formula  space group  functional  result
AsP$_{2}$Sb  Cm  r²SCAN with spin–orbit coupling  valence spin splitting 3 meV; conduction spin splitting 14 meV
AgGaLa$_{2}$S$_{5}$  Cmc2$_{1}$  r²SCAN with spin–orbit coupling  valence spin splitting 41 meV; conduction spin splitting 0.00 meV
C$_{9}$H$_{16}$O$_{4}$  C2/c  r²SCAN with spin–orbit coupling  valence spin splitting 0.00 meV; valence spin splitting coefficient α 0.00 eV Å; conduction spin splitting 0.00 meV; conduction spin splitting coefficient α 0.00 eV Å
C15H16N4O2  Cc  r²SCAN with spin–orbit coupling  valence spin splitting 1 meV; conduction spin splitting 0.00 meV
C7H2AgI3O2  P21/c  r²SCAN with spin–orbit coupling  valence spin splitting 0.00 meV; valence spin splitting coefficient α 0.00 eV Å; conduction spin splitting 0.00 meV; conduction spin splitting coefficient α 0.00 eV Å
Br$_{6}$LiRbZr  P-31c  r²SCAN with spin–orbit coupling  valence spin splitting 0.00 meV; valence spin splitting coefficient α 0.00 eV Å; conduction spin splitting 0.00 meV; conduction spin splitting coefficient α 0.00 eV Å
BiO$_{6}$SrTa  P-31c  r²SCAN with spin–orbit coupling  valence spin splitting 0.00 meV; valence spin splitting coefficient α 0.00 eV Å; conduction spin splitting 0.00 meV; conduction spin splitting coefficient α 0.00 eV Å
ClHKORb  P2$_{1}$/m  r²SCAN with spin–orbit coupling  valence spin splitting 0.00 meV; valence spin splitting coefficient α 0.00 eV Å; conduction spin splitting 0.00 meV; conduction spin splitting coefficient α 0.00 eV Å
NaZn2(HPO4)(PO4)  P-1  r²SCAN with spin–orbit coupling  valence spin splitting 0.00 meV; valence spin splitting coefficient α 0.00 eV Å; conduction spin splitting 0.00 meV; conduction spin splitting coefficient α 0.00 eV Å
C$_{5}$H$_{9}$N$_{3}$  P2$_{1}$2$_{1}$2$_{1}$  r²SCAN with spin–orbit coupling  valence spin splitting 0.00 meV; conduction spin splitting 0.00 meV
CsAgBaCl4  P21/m  r²SCAN with spin–orbit coupling  valence spin splitting 0.00 meV; valence spin splitting coefficient α 0.00 eV Å; conduction spin splitting 0.00 meV; conduction spin splitting coefficient α 0.00 eV Å
Se$_{2}$SnSr  Pmc2$_{1}$  r²SCAN with spin–orbit coupling  valence spin splitting 35 meV; valence spin splitting coefficient α 0.61 eV Å; conduction spin splitting 42 meV; conduction spin splitting coefficient α 0.98 eV Å
BiS$_{2}$Tl  R-3m  r²SCAN with spin–orbit coupling  valence spin splitting 0.00 meV; valence spin splitting coefficient α 0.00 eV Å; conduction spin splitting 0.00 meV; conduction spin splitting coefficient α 0.00 eV Å
O$_{2}$Zr  P4/nbm  r²SCAN with spin–orbit coupling  valence spin splitting 0.00 meV; valence spin splitting coefficient α 0.00 eV Å; conduction spin splitting 0.00 meV; conduction spin splitting coefficient α 0.00 eV Å
LiTl3Ce2S6  C2/m  r²SCAN with spin–orbit coupling  valence spin splitting 0.00 meV; valence spin splitting coefficient α 0.00 eV Å; conduction spin splitting 0.00 meV; conduction spin splitting coefficient α 0.00 eV Å
AsRhSe  Pca2$_{1}$  r²SCAN with spin–orbit coupling  valence spin splitting 26 meV; conduction spin splitting 28 meV